Computed values

Calculations on the reaction Mo(PhEt)* + O* → Mo(cyclo[C(CHCH3)CHCHCHCHCH])* + OH* on Mo(321) (PhEt: ethylbenzene) with optB88-vdW//rev-vdW-DF2 (remark: the same calculation in rev-vdW-DF2 missed its lab check) yield an activation barrier from the separately adsorbed reactants of 1.74 eV.

With optB88-vdW//rev-vdW-DF2, we obtain for the reaction CH2CHCH* + O* → CH2CHC* + OH* on Ru(0001) (remark: the same calculation in rev-vdW-DF2 missed its lab check) an activation barrier from the separately adsorbed reactants of 1.45 eV.